Compound & System & Theory & Remark & Minimum Hf–O bond length [Å] & d_max(Hf–O) [Å] & Minimum Hf–F bond length [Å] & d_max(Hf–F) [Å] & Length of the Hf-Cl bond to the adsorbed species [Å] \\
\hline
monoclinic HfO2(-111) fluorinated to 18.3 F atoms/nm² & surface Hf atom (bonded to 3 O and 4 F, and to Cl of the adsorbate; 2.0 Å below the adsorbate-free surface's top heavy atom) beside intact adsorbed ZrCl4, coverage 0.76 per nm² & r2SCAN+rVV10 & the surface is metastable, as it has a lower form; partly dissociated, with a bond stretched by over 18% & 1.96 & 2.30 & 2.07 & 2.44 & 2.53 \\